Computed values

Se-substitutional Bi in freestanding ML 2H-MoSe₂; r2SCAN+rVV10 (remark: a lower bound, as the guest's own compounds aren't counted; not checked against measurements); formation enthalpy of the neutral defect in the Mo-rich limit, with the Bi chemical potential set by solid Bi 1.28 eV; formation enthalpy of the neutral defect in the Se-rich limit, with the Bi chemical potential set by solid Bi 2.30 eV
V atom substituting for W in a free-standing 2H-WS₂ monolayer at +2% biaxial strain; HSE06 (remark: a hybrid suits the metal reservoir poorly; not checked against measurements); formation energy for q = 0, chemical potentials from bcc V and bcc W -0.09 eV
vanadium on W's site in free-standing monolayer 2H-WSe2; rev-vdW-DF2 (remark: not checked against measurements); formation energy for q = 0, chemical potentials from bcc V and bcc W -0.22 eV
an adatom of K on free-standing monolayer 1T-SnS2; HSE06 (remark: depends on the cell's size; not checked against measurements); E_f(q = 0), μ_K = μ(bcc K) -1.62 eV
H_ad–Fe_Mo complex, free-standing 2H-phase MoS₂ single layer; r2SCAN+rVV10 (remark: not checked against measurements); formation energy when neutral (from bcc Fe, H2 gas and bcc Mo) 3.49 eV
an adatom of Al on free-standing monolayer 1T-HfSe2; HSE06 (remark: depends on the cell's size; not checked against measurements); formation energy of the neutral defect relative to bulk fcc Al 1.39 eV
freestanding monolayer h-BN with P substituted at the N site; rev-vdW-DF2 (remark: depends on the cell's size; not checked against measurements); formation energy when neutral (from black P and N2 gas) 4.04 eV
adsorbed F atom (F_ad) on free-standing monolayer 1T-PtSe₂; rev-vdW-DF2 (remark: not checked against measurements); formation energy of the neutral defect relative to gas-phase F₂ -1.27 eV
Re on Mo's site beside an adatom of H in free-standing monolayer 2H-MoTe2; HSE06 (remark: the same atoms are lower as another defect; a hybrid suits the metal reservoir poorly; not checked against measurements); formation energy when neutral (from hcp Re, H2 gas and bcc Mo) 2.68 eV
Re on Ti's site in free-standing monolayer TiS3; rev-vdW-DF2 (remark: depends on the cell's size; not checked against measurements); formation energy when neutral (from hcp Re and hcp Ti) 3.55 eV
Fe on Hf's site in free-standing monolayer 1T-HfS2; r2SCAN+rVV10 (remark: not checked against measurements); formation energy when neutral (from bcc Fe and hcp Hf) 5.29 eV
O adatom on a freestanding InSe monolayer; rev-vdW-DF2 (remark: the same atoms are lower as another defect; not checked against measurements); formation energy of the neutral defect relative to gas-phase O₂ -0.19 eV
free-standing Janus MoSSe ML (2H) containing N at one S site; HSE06 (remark: not checked against measurements); zero-charge formation energy from gaseous N₂ and α-S 2.33 eV